Q: What does hybrid DFT (HSE06) give for CaTiAs2O8 [P-3]?
A: The strong optical absorption onset E_onset at 10 μm⁻¹ is 4.761 eV, the reflectivity at 589 nm is 10.76 %, the refractive index at a wavelength of 589 nm is 1.976, the imaginary refractive index (589 nm) is 0.000, the refractive index at a wavelength of 193 nm is 1.945 and the imaginary refractive index (193 nm) is 0.750.

Task: estimate the DSH result for Sr3Ca3SeTeS4 [C2].
Answer: theoretical direct gap E_g,dir 3.825 eV